Simulation summary

HSE06 gives Ga2Te2S in Cc, no. 9 a calculated Eg (direct) of 1.08 eV, a calculated Eg^SOC of 1.03 eV and a calculated smallest direct gap including spin–orbit coupling (SOC) of 1.03 eV. r2SCAN + SOC predicts that Rb3P2Cl9 in P-3m1 has a magnitude of the valence-band spin splitting of 0.00 meV, a valence-band spin-splitting coefficient α of 0.00 eV Å, a spin-orbit-induced spin splitting in the conduction band of 0.00 meV and a spin-splitting parameter α of the conduction band of 0.00 eV Å. r2SCAN gives Pd5Pt5Cu2 in C2/m, no. 12 a Re(ε) at 633 nm of -19 and an imaginary part of the relative permittivity at 633 nm of 21. r2SCAN gives Hf3Zr2Sn2 in C2/m a ⟨ε2^inter⟩ (800–2500 nm) of 38. r2SCAN+U gives Fr2NaCeF6 in Fm-3m, no. 225 a shortest Ce–F bond length of 2.30 Å, a shortest Na–F bond length of 2.35 Å and a shortest Fr–F bond length of 3.29 Å. r2SCAN predicts that BaCaPt2 in P-6m2, no. 187 has an imaginary dielectric function ε2 (interband only) at 0.5 eV of 76, an imaginary dielectric function ε2 (interband only) at 0.75 eV of 33, an imaginary dielectric function ε2 (interband only) at 1 eV of 12, an imaginary dielectric function ε2 (interband only) at 1.25 eV of 7.5, an imaginary dielectric function ε2 (interband only) at 1.5 eV of 7.0 and an imaginary dielectric function ε2 (interband only) at 2 eV of 5.5. r2SCAN gives CaCu in Cmcm a volume-specific absorption cross-section σ_abs/V of a small sphere in H₂O (400–700 nm) of 38 μm²/μm³ and a volume-specific absorption cross-section σ_abs/V of a small sphere in H₂O (700–1350 nm) of 6.3 μm²/μm³. r2SCAN gives Ba2MgIn7 in P-4m2, no. 115 an imaginary dielectric function ε2 (interband only) at 0.5 eV of 38, an imaginary dielectric function ε2 (interband only) at 0.75 eV of 26, an imaginary dielectric function ε2 (interband only) at 1 eV of 29, an imaginary dielectric function ε2 (interband only) at 1.25 eV of 25, an imaginary dielectric function ε2 (interband only) at 1.5 eV of 27 and an imaginary dielectric function ε2 (interband only) at 2 eV of 23. r2SCAN predicts that SrAg8Ga4 in I4/mmm, no. 139 has a bandwidth of hyperbolic dispersion of 0.00 eV and a ⟨ε2^inter⟩ (800–2500 nm) of 43. r2SCAN gives delafossite AgInO2 in R-3m a mean Bader effective charge QB of Ag of 0.51 e, a mean Bader effective charge QB of In of 1.95 e and a mean Bader effective charge QB of O of -1.23 e. r2SCAN gives CsPbVO4 in P21/m, no. 11 an electron effective mass me* along the a direction of 2.8 m₀, an electron effective mass along [010] of 3.5 m₀ and a me* (⊥ ab) of 30 m₀. r2SCAN gives Y2Hf4Al3N3 in C2/c, no. 15 a magnetic moment per atom of 0.04 μB/atom.